Compound & Space group & expt. & Theory & Computed band gap [eV] \\
\hline
GaAsO3 & P63mc & - & HSE06 hybrid DFT & 5.03 \\
BiPO$_{4}$ & C2 & BiPO4 (phase not stated): optical gap 4.2 eV (Tauc-type extrapolation, hydrothermal powder, UV-Vis diffuse reflectance) & DFT (PBEsol) & 3.70 \\
PbHgP$_{2}$Se$_{6}$ & Pc & - & HSE06 hybrid DFT & 2.04 \\
Rb$_{2}$HfBr$_{6}$ & P$\bar{3}$m1 & - & DD-r2SCANH with spin-orbit coupling & 5.52 \\